DFT results

- gaseous SiOClBr⁻, doublet, anion of: bromochlorooxosilicon: ωB97X-D3(BJ) spin population (Hirshfeld) of the chlorine atom 0.11, spin population (Hirshfeld) of the bromine atom 0.14
- gaseous MoO2ClBr⁻, doublet, anion of: bromochlorodioxomolybdenum: ωB97X-D3(BJ) spin population (Hirshfeld) of the chlorine atom 0.08, spin population (Hirshfeld) of the bromine atom 0.07
- gaseous SiOCl(OH)⁺, doublet, cation of: chloro(hydroxo)oxosilicon: ωB97X-D3(BJ) spin population (Hirshfeld) of the chlorine atom 0.03, OH ligand Hirshfeld spin population 0.02
- gaseous CF2ClI⁻, doublet, anion of: chlorodifluoroiodomethane: ωB97X-D3(BJ) spin population (Hirshfeld) of the chlorine atom 0.10, spin population (Hirshfeld) of the iodine atom 0.38
- gaseous RuCpCl(CO)2⁻, doublet, anion of: dicarbonylchloro(cyclopentadienyl)ruthenium: ωB97X-D3(BJ) spin population (Hirshfeld) of the chlorine atom 0.16, Hirshfeld spin population ρs of each carbonyl 0.01
- gaseous MoO2Cl(OMe)⁻, doublet, anion of: chloro(methoxo)dioxomolybdenum: ωB97X-D3(BJ) spin population (Hirshfeld) of the chlorine atom 0.07, Hirshfeld ρ_spin(OCH₃) 0.07
- gaseous CH2ClI⁺, doublet, cation of: chloroiodomethane: ωB97X-D3(BJ) spin population (Hirshfeld) of the chlorine atom 0.24, spin population (Hirshfeld) of the iodine atom 0.75
- gaseous MoOCl(NEtMe), name: chloro(ethylmethylamido)oxomolybdenum: ωB97X-D3(BJ) (remark: a ground state's spin is unsure) spin population (Hirshfeld) of the chlorine atom 0.10, ethylmethylamido Hirshfeld spin population 0.12
- gaseous SiFClBr2⁺, doublet, cation of: dibromochlorofluorosilane: ωB97X-D3(BJ) spin population (Hirshfeld) of the chlorine atom 0.00, Hirshfeld Nα − Nβ for each Br atom 0.50
- gaseous SiF2ClBr⁻, doublet, anion of: bromochlorodifluorosilane: ωB97X-D3(BJ) spin population (Hirshfeld) of the chlorine atom 0.18, spin population (Hirshfeld) of the bromine atom 0.24